Computed values

[SevenNet-l3i5+D3(BJ) (machine-learned potential)] cesium sodium oxide (CsNaO) (P4/nmm): formation energy = -1.21 eV/atom
[r2SCAN-L] IrRhZnSn (F-43m), on the lattice of IrRhZnGa: density of states within about 0.2 eV of the Fermi level = 0.477 states/eV per atom, mean Fermi velocity = 4.203 10⁵ m/s
[DFT-HSE06] PtSbTe (Pmn21) (remark: without LO-TO splitting): highest zone-center phonon frequency = 190 cm-1
[DFT (LDA)] Zr2SSeTe2 (Imm2): volume = 27.2 Å³/atom